Computed values

compound, space group, method, result
AmRb₂Te₃O₁₂, R3̄m, r²SCAN, energy above hull (E_hull) 0.0 meV atom⁻¹; E_coh per atom 4.11 eV per atom; density 5.66 g/cm3; formation energy with SOC -1.631 eV per atom
Sn₃CoLi₂O₈, R3̄m, r2SCAN+U, nearest-neighbour Li–O distance 2.06 Å; nearest-neighbour Sn–O distance 2.07 Å; nearest-neighbour Co–O distance 2.13 Å